Relaxed structures from a DFT study of F on S's site in free-standing monolayer WS2 (2H) under 2% biaxial tension

They can include metastable forms and reference structures, such as a clean host or a free molecule. Learned potentials proposed many of the starting structures, and made any amorphous part.

A slab (FS71W36, charge -1, net moment 2 μB), relaxed in HSE06:
108
Lattice="19.3326 0 0 -9.6663 16.7425 0 0 0 19" pbc="T T F"
S 3.295 1.831 7.908
S 1.622 4.728 7.908
S 0.021 1.872 8.036
S 6.472 1.851 7.977
S 9.674 1.859 7.998
S 12.888 1.863 8.003
S 16.107 1.875 7.999
S -1.635 4.616 8.01
S 4.852 4.662 7.97
S 8.069 4.654 7.993
S 11.284 4.654 8.01
S 14.5 4.655 8.02
S -3.225 7.429 8.024
S -0.012 7.44 8.002
S 9.676 7.446 8.011
S 12.891 7.443 8.023
S 3.228 7.469 7.978
S 6.454 7.451 7.993
S -4.837 10.229 8.025
S -1.62 10.228 8.014
S 1.604 10.234 7.999
S 4.836 10.239 7.998
S 8.062 10.236 8.011
S 11.281 10.233 8.023
S -6.456 13.025 8.024
S -3.229 13.016 8.014
S -0.006 13.018 8.004
S 3.217 13.02 7.998
S 6.446 13.02 8.004
S 9.671 13.02 8.021
S -8.097 15.808 8.01
S -4.84 15.802 8.002
S -1.612 15.805 7.999
S 1.607 15.808 7.998
S 4.83 15.81 7.994
S 8.066 15.802 7.999
W 1.736 2.862 9.375
W 3.205 0.015 9.516
W 6.444 0.002 9.526
W 16.11 0 9.526
W 4.851 2.783 9.492
W 8.061 2.79 9.526
W 11.277 2.789 9.538
W 14.495 2.788 9.545
W 17.702 2.763 9.539
W 0.004 5.558 9.516
W 3.225 5.599 9.492
W 6.451 5.585 9.518
W 9.669 5.582 9.54
W -1.612 8.366 9.547
W 1.613 8.37 9.526
W 4.836 8.376 9.526
W 8.057 8.373 9.54
W -0.003 11.159 9.541
W 3.219 11.161 9.533
W 6.443 11.161 9.539
W 1.607 13.95 9.535
W 8.051 13.95 9.546
W -4.838 13.953 9.547
W -1.615 13.951 9.541
W 4.828 13.951 9.532
W -0.002 16.74 9.533
W 3.219 16.738 9.532
W 9.633 16.738 9.539
W 12.889 5.58 9.554
W 16.116 5.567 9.559
W -4.832 8.368 9.56
W 11.279 8.372 9.555
W -6.446 11.164 9.56
W -3.224 11.16 9.554
W 9.666 11.162 9.554
W 11.268 13.963 9.56
F -0.334 1.667 10.844
S 3.194 1.889 11.013
S 1.622 4.611 11.013
S 4.829 4.648 11.029
S 16.099 1.848 11.072
S 6.439 1.865 11.053
S 9.663 1.858 11.068
S 12.881 1.852 11.072
S -1.582 4.612 11.071
S 8.049 4.65 11.063
S 11.273 4.645 11.079
S 14.499 4.643 11.088
S -3.214 7.431 11.09
S 0.01 7.419 11.059
S 3.224 7.434 11.053
S 6.44 7.436 11.063
S 9.662 7.438 11.08
S 12.887 7.439 11.092
S -4.831 10.232 11.092
S -1.607 10.228 11.082
S 1.612 10.223 11.068
S 4.83 10.229 11.068
S 8.048 10.23 11.08
S 11.275 10.231 11.092
S -6.448 13.034 11.09
S -3.223 13.027 11.082
S 0 13.022 11.073
S 3.218 13.02 11.068
S 6.434 13.019 11.073
S 9.66 13.026 11.088
S -4.847 15.832 11.059
S -1.617 15.817 11.068
S 1.608 15.81 11.067
S 4.834 15.812 11.062
S 8.039 15.808 11.073
S -8.073 15.857 11.071

A slab (FS71W36, charge +1), relaxed in rev-vdW-DF2:
108
Lattice="19.4202 0 0 -9.7101 16.8184 0 0 0 19" pbc="T T F"
S 0 1.868 7.922
S 3.24 1.896 7.927
S 16.182 1.896 7.927
S -1.643 4.66 7.926
S 1.643 4.659 7.927
S 0 7.464 7.945
S -8.114 15.868 7.928
S -4.863 15.889 7.947
S 4.864 15.889 7.946
S 8.114 15.868 7.927
S 6.473 1.877 7.957
S 9.71 1.874 7.962
S 12.948 1.877 7.956
S 4.863 4.676 7.96
S 8.094 4.675 7.966
S 11.326 4.676 7.966
S 14.557 4.676 7.96
S -3.244 7.47 7.955
S 3.243 7.47 7.955
S 6.478 7.475 7.965
S 9.71 7.475 7.969
S 12.942 7.475 7.965
S -4.86 10.275 7.961
S -1.621 10.274 7.953
S 1.621 10.274 7.953
S 4.86 10.275 7.96
S 8.094 10.274 7.965
S 11.326 10.275 7.966
S -6.481 13.078 7.957
S -3.242 13.081 7.954
S 0 13.081 7.954
S 3.242 13.081 7.954
S 6.481 13.078 7.956
S 9.71 13.072 7.96
S -1.621 15.888 7.955
S 1.621 15.888 7.954
W 0 0.001 9.457
W 3.209 0.016 9.482
W 6.465 0.006 9.505
W 9.71 0.002 9.51
W 12.955 0.006 9.505
W 16.212 0.016 9.481
W -1.617 2.802 9.457
W 1.617 2.802 9.457
W 4.849 2.806 9.511
W 8.09 2.806 9.517
W 11.331 2.806 9.516
W 14.572 2.806 9.511
W 0 5.573 9.48
W 3.236 5.599 9.51
W 6.475 5.607 9.52
W 9.71 5.607 9.523
W 12.945 5.608 9.52
W 16.184 5.6 9.51
W -1.619 8.399 9.503
W 1.619 8.399 9.503
W 4.856 8.406 9.515
W 8.092 8.409 9.523
W 11.328 8.409 9.523
W 14.564 8.406 9.516
W -3.239 11.211 9.509
W 0 11.208 9.505
W 3.239 11.211 9.509
W 6.477 11.213 9.516
W 9.71 11.21 9.521
W 12.944 11.213 9.517
W -4.864 14.02 9.505
W -1.622 14.017 9.507
W 1.622 14.017 9.506
W 4.864 14.019 9.504
W 8.097 14.019 9.51
W 11.323 14.019 9.511
F 0.001 1.867 10.71
S 3.196 1.875 11.04
S 16.225 1.875 11.04
S -1.603 4.633 11.039
S 1.602 4.633 11.039
S 0 7.444 11.045
S -8.117 15.917 11.04
S -4.881 15.899 11.047
S 4.882 15.899 11.046
S 8.118 15.916 11.04
S 6.465 1.868 11.065
S 9.711 1.867 11.068
S 12.956 1.867 11.065
S 4.851 4.67 11.069
S 8.091 4.67 11.076
S 11.33 4.67 11.076
S 14.569 4.67 11.068
S -3.231 7.468 11.064
S 3.231 7.468 11.063
S 6.471 7.475 11.075
S 9.71 7.475 11.078
S 12.949 7.475 11.075
S -4.853 10.278 11.068
S -1.617 10.27 11.059
S 1.617 10.27 11.058
S 4.853 10.279 11.067
S 8.09 10.28 11.076
S 11.33 10.28 11.076
S -6.477 13.089 11.065
S -3.242 13.086 11.06
S 0 13.081 11.058
S 3.242 13.085 11.059
S 6.476 13.089 11.064
S 9.71 13.085 11.069
S -1.625 15.886 11.06
S 1.626 15.886 11.059

A slab (FS71W36, net moment 1 μB), relaxed in rev-vdW-DF2:
108
Lattice="19.4202 0 0 -9.7101 16.8184 0 0 0 19" pbc="T T F"
S 3.294 1.857 7.895
S 1.637 4.727 7.895
S 0.009 1.874 8.002
S 6.496 1.866 7.957
S 9.717 1.869 7.975
S 12.947 1.871 7.978
S 16.186 1.886 7.975
S -1.639 4.63 7.986
S 4.875 4.683 7.95
S 8.106 4.676 7.972
S 11.336 4.676 7.987
S 14.568 4.674 7.996
S -3.239 7.459 7.998
S -0.009 7.469 7.974
S 3.245 7.495 7.956
S 6.484 7.485 7.972
S 9.719 7.48 7.988
S 12.95 7.475 7.998
S -4.86 10.275 7.999
S -1.626 10.272 7.987
S 1.614 10.279 7.974
S 4.858 10.284 7.975
S 8.099 10.283 7.987
S 11.331 10.281 7.998
S -6.488 13.087 7.999
S -3.246 13.077 7.988
S -0.006 13.078 7.979
S 3.234 13.08 7.974
S 6.476 13.08 7.978
S 9.713 13.082 7.996
S -8.138 15.886 7.987
S -4.865 15.879 7.975
S -1.62 15.879 7.974
S 1.616 15.882 7.974
S 4.854 15.884 7.971
S 8.107 15.877 7.975
W 1.704 2.852 9.383
W 3.217 0.021 9.508
W 6.471 0.005 9.52
W 9.709 -0.001 9.528
W 12.946 -0.001 9.527
W 16.187 0.002 9.521
W 19.389 0.01 9.539
W 4.869 2.802 9.493
W 8.096 2.804 9.524
W 11.33 2.802 9.535
W 14.56 2.799 9.54
W 17.795 2.771 9.539
W 0.008 5.578 9.508
W 3.243 5.619 9.493
W 6.481 5.611 9.517
W 9.714 5.607 9.537
W 12.949 5.605 9.549
W -1.617 8.4 9.539
W 1.621 8.405 9.52
W 4.858 8.412 9.523
W 8.095 8.412 9.537
W 11.331 8.411 9.549
W -3.238 11.211 9.545
W -0.002 11.208 9.533
W 3.235 11.211 9.528
W 6.473 11.214 9.535
W 9.71 11.215 9.549
W -4.862 14.021 9.54
W -1.623 14.015 9.533
W 1.616 14.014 9.528
W 4.854 14.015 9.527
W 8.086 14.013 9.54
W 16.191 5.588 9.555
W -4.853 8.404 9.552
W -6.477 11.217 9.553
W 11.317 14.031 9.555
F -0.332 1.678 10.887
S 3.196 1.898 11.028
S 1.623 4.621 11.027
S 6.466 1.874 11.07
S 9.707 1.866 11.082
S 12.941 1.861 11.088
S 16.177 1.859 11.087
S -1.583 4.631 11.088
S 4.853 4.671 11.051
S 8.088 4.671 11.08
S 11.326 4.667 11.094
S 14.566 4.662 11.103
S 0.011 7.448 11.07
S -3.227 7.464 11.101
S 3.238 7.466 11.07
S 6.471 7.472 11.08
S 9.707 7.473 11.095
S 12.948 7.472 11.105
S -4.854 10.279 11.103
S -1.614 10.272 11.092
S 1.619 10.269 11.08
S 4.851 10.276 11.082
S 8.086 10.278 11.094
S 11.327 10.28 11.105
S -6.478 13.095 11.102
S -3.239 13.088 11.093
S -0.001 13.08 11.084
S 3.234 13.08 11.081
S 6.463 13.08 11.089
S 9.702 13.086 11.103
S -8.109 15.935 11.088
S -4.873 15.907 11.071
S -1.625 15.889 11.08
S 1.617 15.882 11.081
S 4.857 15.885 11.077
S 8.08 15.883 11.087

A slab (FS71W36, charge -1), relaxed in rev-vdW-DF2:
108
Lattice="19.4202 0 0 -9.7101 16.8184 0 0 0 19" pbc="T T F"
S 16.131 1.851 7.884
S -1.629 4.726 7.883
S 14.546 4.683 7.942
S 0.008 1.863 7.955
S 3.211 1.887 8.004
S 6.471 1.868 7.985
S 9.703 1.867 7.978
S 12.926 1.864 7.952
S 1.632 4.611 8.009
S 4.845 4.672 8.008
S 8.079 4.675 7.996
S 11.312 4.675 7.974
S 3.236 7.449 8.014
S -3.243 7.496 7.952
S 0.011 7.475 7.97
S 6.466 7.474 8.011
S 9.699 7.481 7.996
S 12.936 7.487 7.974
S -4.858 10.285 7.978
S -1.612 10.282 7.975
S 1.629 10.271 7.995
S 4.861 10.275 8.011
S 8.088 10.284 8.011
S 11.32 10.287 7.996
S -6.474 13.083 7.985
S -3.234 13.081 7.978
S 0.007 13.077 7.982
S 3.248 13.075 7.995
S 6.495 13.095 8.014
S 9.705 13.09 8.008
S -8.12 15.896 8.004
S -4.858 15.886 7.978
S -1.617 15.881 7.978
S 1.618 15.877 7.975
S 4.861 15.874 7.971
S 8.151 15.903 8.01
W 17.76 2.828 9.341
W 3.238 -0.001 9.539
W 12.949 0.003 9.518
W 16.19 0.028 9.501
W 4.863 2.799 9.548
W 8.092 2.797 9.54
W 11.328 2.801 9.523
W 14.559 2.8 9.479
W -3.237 5.613 9.479
W -0.021 5.586 9.5
W 9.706 5.606 9.542
W 12.942 5.609 9.513
W -4.854 8.411 9.523
W -1.62 8.406 9.517
W 1.612 8.399 9.546
W 11.327 8.413 9.542
W -6.469 11.215 9.54
W -3.233 11.211 9.53
W 0.002 11.209 9.537
W -8.085 14.01 9.548
W -4.851 14.016 9.534
W -1.614 14.013 9.532
W 1.622 14.015 9.537
W 4.861 14.026 9.546
W -3.235 16.814 9.534
W 0.003 16.816 9.53
W 0.025 0.072 9.575
W 1.567 2.745 9.574
W 3.224 5.576 9.571
W 6.466 5.601 9.56
W 4.848 8.403 9.565
W 8.088 8.411 9.56
W 3.238 11.212 9.554
W 6.476 11.221 9.565
W 9.71 11.221 9.56
W 8.112 14.041 9.571
S 16.259 1.907 11.008
S -1.614 4.588 11.008
S 14.578 4.665 11.039
F 0.479 1.591 11.079
S 3.245 1.859 11.093
S 6.482 1.856 11.096
S 9.719 1.865 11.085
S 12.966 1.874 11.065
S 1.552 4.628 11.101
S 4.851 4.656 11.117
S 8.095 4.664 11.099
S 11.338 4.669 11.079
S -0.018 7.446 11.071
S -3.232 7.456 11.065
S 3.219 7.458 11.11
S 6.47 7.471 11.114
S 9.715 7.472 11.1
S 12.954 7.468 11.079
S -4.847 10.272 11.084
S -1.619 10.267 11.081
S 1.611 10.272 11.098
S 4.852 10.28 11.113
S 8.094 10.282 11.114
S 11.337 10.278 11.099
S -6.458 13.079 11.095
S -3.231 13.078 11.084
S 0.002 13.08 11.088
S 3.238 13.09 11.098
S 6.479 13.105 11.11
S 9.722 13.092 11.116
S -8.078 15.881 11.094
S -4.851 15.882 11.089
S -1.613 15.881 11.084
S 1.627 15.89 11.081
S 4.871 15.914 11.071
S 8.097 15.963 11.102
